formula  symmetry  system  method  reciprocal of the direction-averaged inverse hole effective mass [mₑ]
Sc3TaO7  C2221  +1.6% (010) biaxial strain  DFT (PBE)  1.574